Computed values

According to DFT-r2SCAN, cleavage on the (10-11) plane of Si3N4 in P63/m (β-Si3N4-type structure) (remark: this method missed its lab check; may depend on the slab's thickness; leaves out plastic flow and lattice trapping) has a Griffith fracture toughness K_Ic (min. over crack front orientations) of 1.54 MPa m^0.5 and a mode I critical stress intensity factor from the Griffith criterion, maximized over crack-front directions of 1.60 MPa m^0.5.
According to DFT-r2SCAN, B substituting for Si at the coincidence interface of tetragonal WSi2(110) with Si-terminated 3C-SiC(111) (one solute per 0.71 nm² of interface, lattice-matched at 4:9 surface cells with a 0.2° twist, mismatch strain of -1.7% and -2.5% taken up by SiC) (remark: not checked against measurements; an idealized interface, with no sites tried inside the SiC; includes a transfer of charge that parted faces wouldn't have) has an impurity segregation energy to the cleaved SiC face from substitutional solution in bulk WSi₂ (negative favours segregation) of 0.59 eV.
At the DFT-HSE06 level, an O vacancy in amorphous In-Zn oxide (In:Zn = 5:1) (174-atom sample no. 6) (remark: a learned potential made the glass; not checked against measurements) shows a minimax barrier for long-range diffusion starting at the lowest-energy site, charge state +2 of 1.27 eV.
According to PBEsol ΔSCF on r²SCAN geometries, the vacancy–chlorine complex (v_Si–Cl_C) in 4H-CSi in P6₃mc, No. 186 (4H polytype, charge -1, on the Si site with 4 C at 1.88 to 1.89 Å and the C site with 4 Si at 1.88 to 1.90 Å, atom: C with 3 Si at 1.78 to 1.79 Å, 2.1 Å from the defect) (remark: such values missed their lab check) has a C 1s core-level shift relative to the same site in the perfect crystal of -2.12 eV and a ΔEB(C 1s) relative to the perfect-crystal C site average of -2.14 eV.
According to DFT-r2SCAN, interfacial Mn in the Rh(111)/Si₃N₄(0001) coincidence interface (beta polymorph of Si₃N₄) (one solute per 1.56 nm² of interface, lattice-matched at 25:3 surface cells with a 30° twist, mismatch strain of 2% and 2% taken up by Si₃N₄) (remark: not checked against measurements; an idealized interface, with no sites tried inside the Si3N4; the host has moments that may be an artifact) has an E_seg^FS, solute from a bulk substitutional site in Rh to the Rh fracture surface (negative = binding) of -0.27 eV.
At the ωB97M-V//ωB97X-D3(BJ) level, gaseous InCl2Br (name: bromodichloroindium) shows a bromine 4p content of the orbital vacated by vertical electron removal of 92 %, a chlorine 3p content of the orbital vacated by vertical electron removal of 6 % and an rms radius of the hole orbital for vertical ionization of 1.6 Å.
At the LAK on r²SCAN geometries level, an O atom (bonded to 1 In, 1 Ga and 1 Zn; 2.64 Å from the defect) at interstitial H (charge -1; as H on metal; nearest metals In at 1.7 Å, Ga at 1.9 Å, Zn at 2.9 Å, Ga at 3.0 Å and Ga at 3.2 Å) in non-crystalline In–Ga–Zn oxide with [In]:[Ga]:[Zn] = 3:1:2 (remark: such values missed their lab check; a learned potential made the glass; usually not the lowest form at this charge; the sign means little, as η is near 1) shows a C_Q(¹⁷O) of -2.97 MHz.
According to DFT-r2SCAN, a titanium interstitial defect in Si₂W in I4/mmm, No. 139 has a local magnetic moment on Ti of 0.0 μ_B, a V_rel of 24.7 Å³, a minimum Ti-Si distance of 2.32 Å and a minimum Ti-W distance of 2.46 Å.